Task: estimate the mBJ+SOC result for CsLiZnTe2 (P3m1).
Answer: calculated E_g^dir 1.629 eV